Simulation summary

| Crystal | Space group | System | Theory | Remark | Result |
|---|---|---|---|---|---|
| gas-phase insertion reaction of GeH2 with BCl3 giving BCl2GeH2Cl | - | - | CCSD(T)//ωB97X-D3(BJ) | - | enthalpy change of the reaction at 298 K -150.7 kJ mol⁻¹ |
| gas-phase dissociation Te(NH2)(OtBu)⁺ → Te(OtBu)⁺ + NH2 | - | - | ωB97M-V//ωB97X-D3(BJ) | not checked against measurements | energy of dissociation at 0 K 2.75 eV |
| amorphous In-Zn-O with In:Zn = 1:1 | - | O atom (bonded to 2 In and 2 Zn; 2.98 Å from the defect) at interstitial H (charge -1; as H on metal; nearest metals In at 1.8 Å, In at 1.9 Å, Zn at 2.9 Å, Zn at 3.0 Å and Zn at 3.2 Å) | r²SCAN | not checked against measurements; a learned potential made the glass; usually not the lowest form at this charge; without the cell's charged background, about 0.2 eV higher per unit of positive charge; with the core hole its sign may differ | initial-state O 1s core-level shift (CLS) from the mean O binding energy in the defect-free film -0.56 eV; initial-state contribution to the O 1s binding energy shift, referenced to the same atom with no defect present -0.13 eV |
| substitutional Hf at the Al site in an amorphous Al2O3 stack between Mo(110) electrodes with 6.2 extra O/nm² | - | interface 1, 2.3 Å from the electrode's outer plane, site bound to 5 O, 8.9×10¹³ /cm² | LAK | one site in one model; only its sign was checked against measurements | change in n-type Schottky barrier height, ΔSBH_n (positive with rising EWF) -0.08 eV |
| zinc-blende-type ZnO alloyed with Na and B at cation fractions of 4.17% and 4.17%, respectively | - | σ = 0, single SQS configuration, Zn44Na2B2O48 | r²SCAN+rVV10 | not checked against measurements | energy difference from the wurtzite phase, E − E_wurtzite 23.1 meV per formula unit |
| a-InGaZnO (In:Ga:Zn = 3:2:1) | - | O atom (bonded to 3 In; 2.13 Å from the defect) at interstitial H (charge +1; as a hydroxyl; nearest metals In at 2.5 Å, In at 2.5 Å, In at 2.6 Å, In at 3.1 Å and Ga at 3.3 Å) | LAK on r²SCAN geometries | such values missed their lab check; a learned potential made the glass | ¹⁷O quadrupole coupling C_Q (eQV_zz/h) -4.74 MHz |
| CuCl2 surface with (001) orientation | - | reaction Cu* + 2 Cl* + CNCH3(g) → Cu vacancy + CuCl2(CNCH3)(g) at a top Cu atom (originally bonded to 4 Cl), lateral cell area of 1.67 nm² | rev-vdW-DF2//r²SCAN+rVV10 | not checked against measurements; a lower magnetic state may exist; its electronic state is in doubt | overall ΔE per removed atom 1.57 eV |
| adsorbed Co(CO)4 on CoAl(110) (mixed Al/Co termination, Al precoverage 14.3 nm⁻²) | - | simulation cell of 0.91 nm² in the surface plane | rev-vdW-DF2 | - | sum of net atomic Bader charges over the adsorbate -0.74 e; ΔΦ (after minus before adsorption) 0.75 eV; highest harmonic wavenumber of the adsorbate 2060 1/cm |
| Hf | P63/mmc | Pd migration by the interstitial mechanism | RPBE on r²SCAN geometries | not checked against measurements; activation energies built on it missed their lab check | E_m in the (001) plane 0.04 eV; activation energy for migration in three dimensions 0.18 eV |
| ZrHfO4 | No. 7 | Y_Zr–Ga_Hf pair, polar orthorhombic phase, Hf and Zr in alternate (001) planes, charge -1, spin 1/2, about C1 symmetry, nucleus: Zr with 7 O at 2.00 to 2.30 Å, 3.15 Å from the atom with the most spin | HSE | this charge is never the stable one; the isotropic part lacks core polarization | ⁹¹Zr anisotropic hyperfine coupling constant b (A∥ = a + 2b) -0.10 MHz |
| CHCCHCHO* → CHCCHCO* + H* on Rh(100) | - | - | r²SCAN+rVV10//rev-vdW-DF2 | not checked against measurements | reaction energy with each species adsorbed separately 0.08 eV |
| wurtzite Al0.86Sc0.14N(0001) capacitor with short-circuited Ni(111) electrodes | - | film: 8 cation layers, single domain, alloy ordering: zigzag minority-cation chains, electrodes: FCC Ni strained to film, interfaces: abrupt | RPBE on r²SCAN+rVV10 geometries | not checked against measurements | internal electric field along the film normal (positive along the polarization) 1.5 MV/cm |
| protonolysis reaction Pt(NH2)F5(g) + NH3(g) → Pt(NH2)2F4(g) + HF(g) | - | - | PW6B95-D3(BJ)//ωB97X-D3(BJ) | the same calculation in ωB97M-V missed its lab check on transition metals' reaction enthalpies; spin-contaminated; a species has a lower, rearranged form; strong spin-orbit coupling is left out | enthalpy change of the reaction at 298 K -120.3 kJ mol⁻¹ |
| a shorted capacitor of wurtzite Al0.67Sc0.33N (0001) between Ti-ended TiN(111) electrodes | - | 8 cation planes thick, ordered alloy with zigzag chains of the rarer cation, rock-salt TiN strained to fit the film, single domain, with Si in place of all the outermost cations at its top interface, polarized toward the top interface | r²SCAN+rVV10 | not checked against measurements | average out-of-plane polar off-centering of cations relative to anions in the bulk 0.50 Å |
| silanol-terminated α-quartz SiO2(0001) slab (geminal SiOH: 9.7 nm⁻²) | - | Al atom (in C6H20AlN3; bonded to 3 N, and to O of the surface) of reacted Al(NMe2)3 (turned into C6H20AlN3 (with H2 from the slab, on O)), surface coverage 0.70 nm⁻² | HSE06 ΔSCF on r²SCAN+rVV10 geometries | its lab check passed, but had no case like this; its calibration, in a metal, may not carry over; other products may be lower | BE(Al 2p3/2) relative to E_vac of the surface prior to adsorption (single-line experimental calibration) 80.21 eV |
| aqueous conversion of [Nb(O2)3(H2O)2]⁻ (roughly dodecahedral, singlet, ligand bound by 6 O) to [Nb(HO2)(O2)2(OH)]⁻ (pentagonal pyramidal, singlet, ligand bound by 5 O, protonated at O) | - | balanced by liquid water; ligand, in any protonation state: peroxide | r²SCAN-D4/SMD//B3LYP-D4 with no outer waters | not checked against measurements | ΔG°(25 °C) 10.0 kJ mol⁻¹ |
| a-InGaZnO (In:Ga:Zn = 1:3:2) | - | O atom (bonded to 3 Ga; 3.02 Å from the defect) at an O vacancy (charge +2; the missing O was bonded to 1 In, 1 Ga and 2 Zn; nearest metals Ga at 1.9 Å, Zn at 2.3 Å, Zn at 2.3 Å, In at 2.8 Å and Zn at 3.4 Å) | LAK on r²SCAN geometries | such values missed their lab check; a learned potential made the glass | ¹⁷O quadrupole coupling C_Q (eQV_zz/h) 5.81 MHz |
| cleavage of the Ti–O bond of the titanium silicate cluster model Ti(OH)3-OSi(OH)3 by HF2⁻ in water | - | 3 additional explicit H₂O, etchant at 1 mol L⁻¹, path starting with binding of the new group at the metal center | r²SCAN-D4/SMD//B3LYP-D4 | this method missed its lab check; includes the metal's uptake of water; the metal may hold too few waters; forms with a further bridge, which can be much lower, were left out | ΔG(separated reactants → Int3, 25 °C) with the bond unbroken and a new metal-bound group other than H₂O -43.7 kJ mol⁻¹; ΔG‡ of TS4 (Ti–O bond scission) measured from the separated reactants at 25 °C -38.0 kJ mol⁻¹ |
| amorphous-phase La2O3 | - | reaction La-O + HCl → La-Cl + H-O of one molecule with one La-O bond, reaction product at a typical 2.46 Å bond, attacked La 7-fold coordinated by O, leaving O bound to 4 La at 104°, 106° and 135° to the bond | r²SCAN+rVV10 | a learned potential made the glass; other bonds change too; the molecule falls apart with no barrier; the attacked bond doesn't fully break | Bader atomic charge Q of the attacked lanthanum centre 2.10 e; QTAIM charge of the leaving O atom -1.33 e; QTAIM charge of the molecule's Cl atom -0.78 e; Bader charge on the transferred H atom 0.55 e |
| the reaction HCOOH* → CHOH* + O* on Ru(0001) precovered with 4.9 C2H5 per nm² | - | 1.02 nm² cell | harmonic transition-state theory on optB88-vdW//rev-vdW-DF2 | the same calculation in rev-vdW-DF2 missed its lab check on clean surfaces' barriers; the layer rearranges into a higher form than its reference, and a lower one may exist; an adsorbed state may be short-lived; the layer has a lower arrangement that the search missed; the barrier may be too high, as the path starts above the reactants' lowest state; the search may have missed a lower arrangement of the layer | log₁₀(k_−1/s⁻¹), reverse step, per site with θ = 1 for each reacting adsorbate, T = 300 °C -1.2 |
| amorphous-phase MgSiO3 | - | reaction Mg-O + H2 → Mg-H + H-O of one molecule with one Mg-O bond, one typical site: 2.03 Å bond, attacked Mg with 5 O neighbors, leaving O with 1 Si and 2 Mg neighbors, angles to the bond 121° and 124° | transition-state theory on r²SCAN+rVV10 | not checked against measurements; a learned potential made the glass; other bonds change too; may be several orders of magnitude too high; the search is unsure in glasses with a metal; no tunnelling or back reaction | log10 of the rate constant in s⁻¹ from the pre-reaction complex at 25 °C -19.8; common logarithm of the rate per bond in s⁻¹ at sorption equilibrium with 1 bar of gas at 25 °C -33.1 |
| Ga2O3 with an amorphous structure | - | Ga atom (bonded to 5 O; to 4 O without the defect; 2.38 Å from the defect) at interstitial H (charge -1; as a hydroxyl; nearest metals Ga at 2.4 Å, Ga at 2.6 Å, Ga at 2.6 Å, Ga at 2.7 Å and Ga at 2.8 Å) | HSE06 on r²SCAN geometries | such values missed their lab check; a learned potential made the glass; metals trap two of the electrons; includes a lasting rearrangement of the glass | C_Q(⁷¹Ga) 19.5 MHz |
| the reaction Co(tmeda)* → Co(CH3N(CH2)CH2CH2N(CH3)CH3)* + H* on Co/Si-terminated CoSi2(110) | - | tmeda: tetramethylethylenediamine | RPBE//rev-vdW-DF2 | - | transition-state energy relative to the adsorbed reactant 0.87 eV |
| wurtzite ZnO | No. 186 | Mg_Zn–Ag_Zn pair, charge 0, spin 1/2, about C1 symmetry, nucleus: O with 3 Zn at 1.94 Å and 1 Ag at 2.29 Å, 2.29 Å from the atom with the most spin | r²SCAN on HSE06 geometries | in a test radical the isotropic part was over 25% off the all-electron value | isotropic part of the ¹⁷O hyperfine tensor -15.4 MHz; ¹⁷O dipolar hyperfine coupling T (A∥ = a_iso + 2T) -12.7 MHz |
| amorphous In-Ga-O with In:Ga = 2:1 | - | O atom (neighbours Ga at 1.82 Å (which has 4 O), Ga at 1.94 Å (5 O), In at 2.16 Å (6 O)), non-defective cell, melt-quench realization 5, spectrum broadened by 1 eV, photon energies calibrated using the experimental ZnO peak | r²SCAN with a full core hole | not checked against measurements; a learned potential made the glass | maximum cross-section σ_max of the 1st of 3 O K-edge absorption peaks 1.03 Mb; X-ray absorption cross-section σ at the 2nd of 3 O K-edge peaks 0.99 Mb; maximum cross-section of the 3rd of 3 peaks in the O K-edge absorption spectrum 0.39 Mb |
| decomposition of SiH3Br* into SiH2Br* and H* over Si/Ti-terminated TiSi2(131) in the C54 phase (lattice constants ordered a < b < c) | - | - | harmonic transition-state theory on rev-vdW-DF2 | this method missed its lab check on barriers; it probably has a faster way to split | log10 k_fwd (s⁻¹) at 200 °C 13.0; log10 k_fwd (s⁻¹) at 300 °C 13.1; log10 k_fwd (s⁻¹) at 400 °C 13.1; log₁₀(k_−1/s⁻¹), reverse step, per site with θ = 1 for each reacting adsorbate, T = 300 °C 10.0; log10 of the fraction of gas-phase collisions with the surface that lead to reaction at 300 °C 0.0 |
| a-InGaZnO (In:Ga:Zn = 1:1:4) | - | O atom (bonded to 1 Ga and 4 Zn; to 1 Ga and 3 Zn without the defect; 3.39 Å from the defect) at an O vacancy holding one H (charge -1; as H on metal; the missing O was bonded to 1 Ga and 2 Zn; nearest metals Zn at 1.4 Å, Ga at 1.8 Å, Zn at 2.0 Å, Zn at 3.4 Å and In at 3.6 Å) | LAK on r²SCAN geometries | such values missed their lab check; a learned potential made the glass; it may ionize in a larger cell; metals trap two of the electrons, and in HSE06 such forms are almost never as stable as charge +1 | ¹⁷O quadrupole coupling C_Q (eQV_zz/h) 3.10 MHz |
| cubic GaAs | - | point defect Pt_Ga, global-minimum configuration found for each charge state | DD-r²SCAN | the spin is unsure | lowest principal value of the elastic dipole tensor for q = -1, E_F = E_VBM (positive = expansive) -2.9 eV; intermediate principal component of the defect elastic dipole in charge state -1, Fermi energy at the valence-band maximum, positive for a defect that expands the host -2.2 eV; largest eigenvalue of the defect force-dipole tensor at charge -1, with the Fermi level at the valence band edge (positive when the defect expands the lattice) 4.9 eV |
| reaction Ni(CH3CH(CH2)CH3)(tmeda)Cl* → Ni(tmeda)Cl* + CH3CH(CH2)CH3* on Al-terminated NiAl(100) | - | tmeda: tetramethylethylenediamine | RPBE//rev-vdW-DF2 | no saddle, as the path falls straight to the products; further bonds break past the saddle | proposed-path barrier height above the adsorbed initial state 0.20 eV |
| the aqueous equilibrium [La(C3H2O4)(H2O)8]⁺ ⇌ [La(C3H2O4)(OH)(H2O)6] + H2O + H⁺ | - | ligand, in any protonation state: malonate | r²SCAN-D4/SMD//B3LYP-D4 with no outer waters and a literature proton hydration energy | the same calculation in ωB97M-V/SMD missed its lab check; the method's mean absolute error on like measurements is 4.0 log units | negative base-10 logarithm of the acid dissociation constant at 25 °C 11.6 |
| RhAl | Pm-3m | Ge on Rh's site, rich limits set by the pure elements or spontaneous vacancies, ignoring other compounds | r²SCAN | not checked against measurements | dissolution energy of Ge from bulk Ge (Rh-rich) 3.83 eV; dissolution energy of Ge from bulk Ge (Al-rich) 2.05 eV |
| gaseous SiBr2F2 | - | - | ωB97X-D3(BJ) | - | dipole moment μ 0.81 D |